Simulation summary

formula  system  method  remark  result
(2×1) Si(100) with H on every dimer atom, one each  etch step (*Si)2(*SiH)SiH + HF(g) + H2O(g) → (*Si)2SiHF + *SiH2 + H2O(g) (HF breaking the Si-Si dimer bond, with H2O as the proton's relay), 1.18 nm² cell  ωB97M-V//r²SCAN+rVV10  not checked against measurements  pre-reaction coadsorption energy of both molecules, negative when bound -0.67 eV; ΔE_rxn (separated reactants → separated products) -1.29 eV; reaction energy before product desorption, relative to the separated reactants -1.55 eV; energy of the desorbed gaseous product relative to its adsorbed state 0.26 eV
β-Si3N4(0001) with 6.0 NH2 and 6.0 NH per nm²  etch step (*N)2(*NH)GeF + HF(g) + H2O(g) → (*N)2GeF2···*NH2 + H2O(g) (HF adding across the Ge-N back bond (to *NH), with H2O as the proton's relay; Ge in place of the reacting Si atom), 1.50 nm² cell  HSE06-D3(BJ)//r²SCAN+rVV10 with a CCSD(T) cluster correction  not checked against measurements  ΔE_ads of the co-adsorbed reactant pair (negative if favorable) -1.09 eV; ΔE (separated reactants → separated products) 0.14 eV; energy of the adsorbed products relative to the separated reactants -0.45 eV; energy required to desorb the volatile reaction product 0.59 eV
α-cristobalite SiO2(101) with 4.9 single silanols per nm²  reaction O-H* + SiMe3Cl + NMe3 → O-SiMe3* + NMe3·HCl (first ligand exchange), 1.63 nm² cell  r²SCAN+rVV10  not checked against measurements  E_ads of both co-adsorbed molecules before reaction (negative if bound) -1.47 eV; ΔE_rxn from the separated reactants to the separated products -1.01 eV; reaction energy from separated reactants to separated products, best site found -1.09 eV; reaction energy ΔE, separated reactants → adsorbed products (before desorption) -1.42 eV; energy needed to release the adsorbed product into the gas phase 0.41 eV
Si0.5Ge0.5(100)-(2×1), with one H on each dimer atom  etch step (*Ge)2(*SiH)GeF + HF(g) + H2O(g) → (*Ge)(*SiH)GeF2 + *GeH + H2O(g) (HF breaking the Ge-Ge back bond, with H2O as the proton's relay), 1.22 nm² cell  ωB97M-V//r²SCAN+rVV10  not checked against measurements; one random arrangement of the alloy  pre-reaction coadsorption energy of both molecules, negative when bound -1.00 eV; ΔE_rxn (separated reactants → separated products) -0.02 eV; reaction energy before product desorption, relative to the separated reactants -0.50 eV; energy of the desorbed gaseous product relative to its adsorbed state 0.48 eV